Computed values

O2RbSc(11-20) slab in P63/mmc, film 8.2 angstroms in thickness
functional: PBE
mean NN distance: 2.233 Å
film thickness measured between the outermost atomic centers: 8.385 Å
shortest interatomic distance: 1.988 Å